DFT results

Crystal & Space group & Method & Remark & Result \\
\hline
Tl$_2$SrCl$_4$ (thallium strontium chloride) & #123 & r2SCAN+rVV10 & - & average volume per atom 27.6 Å³/atom \\
NaSrSb (sodium strontium antimonide) & #62 & r2SCAN+rVV10 & - & ρ 4.07 g/cm3; formation energy ΔE$_{cp}$ relative to the most competing phases 7 meV/atom; cohesion energy 2.98 eV/atom \\
CaCu5-type LaNi$_5$ & - & PBEsol & the magnetic order is undecided & maximum atomic magnetic moment μ$_{max}$ 0.33 μB; J$_s$ 0.18 T; absolute DOS spin polarization at E$_F$ 25 %; min(E$_{non}$-FM) − E$_{FM}$ 3 meV per magnetic atom \\
HoMgSn & I4/mmm & r2SCAN & 4f levels left out & calculated band gap 0.00 eV \\
BaCu$_3$TeS$_2$ & #40 & r2SCAN & - & calculated band gap 0.00 eV \\
LiCu$_5$I$_6$ (lithium copper iodide) & #156 & r2SCAN+D4 & - & average volume per atom 27.2 Å³/atom \\
LuAlF$_6$ (lutetium aluminum fluoride) & #132 & r2SCAN & - & ΔH$_f$ -4.05 eV/atom \\
Zr$_7$Sb (zirconium antimonide) & #187 & r2SCAN+rVV10 & - & net magnetic moment μ 0.00 μB/atom \\